Calculated properties

monoclinic YAgS2O8 (P21/m) | DFT (r2SCAN) | E_hull: 0.0 meV per atom | energy of cohesion: 4.91 eV atom⁻¹ | crystallographic density Dx: 4.04 g/cm³
tetragonal GaRh2Mg (P4/mmm) | DFT (r2SCAN) | density of states at the Fermi level: 0.29 per eV per atom
Cu2HgS (I-42d) | DFT (r2SCAN) | energy separation between the two highest valence bands: 0.28 eV
hexagonal MnErO3 (P63cm) | r2SCAN+U | Er 5d electron count per atom (filled states): 1.2 | barycentre of the filled part of the Er 5d band referenced to the valence band edge Ev: -3.36 eV | Mn 3d electron count per atom (filled states): 4.9 | barycentre of the filled part of the Mn 3d band referenced to the valence band edge Ev: -3.17 eV | O 2p electron count per atom (filled states): 5.0 | barycentre of the filled part of the O 2p band referenced to the valence band edge Ev: -2.77 eV
rhombohedral In4YCaO8 (R3m) | DFT (r2SCAN) | unscreened Drude plasma frequency ħω_p: 2.44 eV | minimum unscreened plasma energy over polarizations: 2.25 eV | lowest plasmon energy: 1.20 eV | interband transition threshold: 1.30 eV | width of the transparent region above the plasmon frequency: 0.10 eV | αs (opaque sample): 80 %
double perovskite IrZnLa2O6 | DFT (r2SCAN) | shear modulus: 49.7 GPa | E: 136 GPa | Poisson's ratio σ: 0.37 | crystallographic density Dx: 8.32 g/cm³ | bulk modulus: 168 GPa | universal anisotropy: 0.67
monoclinic CrLi4SiO6 (C2) | r2SCAN+U shifted to the HSE06 gap | refractive index at 589 nm for light polarized along c: 1.89 | refractive index at 589 nm for light polarized along b: 2.11 | refractive index along a* (λ = 589 nm): 2.16
monoclinic Sn2Au3Sb2 (C2/m) | r2SCAN+rVV10 (remark: metallic, and in good metals electrons carry most of the heat) | Pugh ratio (K/G): 3.86 | longitudinal sound velocity: 3.21 km/s | sound velocity vT (shear mode): 1.41 km/s | Debye velocity: 1.59 km/s | characteristic Debye temperature Θ: 164 K | amorphous limit of the lattice thermal conductivity: 0.40 W/m·K
orthorhombic SrCl2·H2O (Pnma) | DFT (r2SCAN) | O 2p electron count per atom (filled states): 5.0 | barycentre of the filled part of the O 2p band referenced to the valence band edge Ev: -4.36 eV | H 1s electron count per atom (filled states): 0.3 | barycentre of the filled part of the H 1s band referenced to the valence band edge Ev: -7.01 eV | Cl 3p electron count per atom (filled states): 5.8 | barycentre of the filled part of the Cl 3p band referenced to the valence band edge Ev: -1.00 eV
Ti2Cu (I4/mmm) | DFT (r2SCAN) (remark: metallic, and in good metals electrons carry most of the heat) | electronic heat conductivity λe at 300 K by the Wiedemann–Franz–Lorenz law: 28 W/m·K | Pugh ratio (K/G): 2.22 | longitudinal sound velocity: 6.08 km/s | sound velocity vT (shear mode): 3.23 km/s | Debye velocity: 3.61 km/s | characteristic Debye temperature Θ: 434 K | amorphous limit of the lattice thermal conductivity: 1.1 W/m·K
monoclinic TeSe5 (C2) | r2SCAN+rVV10 | Te 5s electron count per atom (filled states): 1.9 | barycentre of the filled part of the Te 5s band referenced to the valence band edge Ev: -11.00 eV | Te 5p electron count per atom (filled states): 3.8 | barycentre of the filled part of the Te 5p band referenced to the valence band edge Ev: -2.93 eV | Se 4p electron count per atom (filled states): 4.1 | barycentre of the filled part of the Se 4p band referenced to the valence band edge Ev: -3.31 eV
tetragonal Hg3Tl10Cl16 (I4/m) | r2SCAN+rVV10 | Pugh ratio (K/G): 2.93 | longitudinal sound velocity: 2.25 km/s | sound velocity vT (shear mode): 1.09 km/s | Debye velocity: 1.22 km/s | characteristic Debye temperature Θ: 120 K | amorphous limit of the lattice thermal conductivity: 0.27 W/m·K